| formula | space group | case | method | E_vac − EF [eV] |
|---|---|---|---|---|
| Y2InN | Cmcm | (001) surface, 7.2 Å film | r2SCAN | 3.00 |